According to TASK, monoclinic Zn$_{4}$S$_{3}$Te [Cm] has a calculated band gap of 2.34 eV.

According to hybrid DFT (HSE06), orthorhombic HfSnO$_{4}$ [Cmmm] has a calculated band gap of 3.85 eV.